First-principles data

compound	space group	functional	remark	upper limit of the phonon spectrum [cm^-1]
GdP5	P2_1/m, #11	r2SCAN	may be too low, without LO-TO splitting	504
InCr5Se8	Cm, #8	r2SCAN	has imaginary modes; may be too low, without LO-TO splitting	298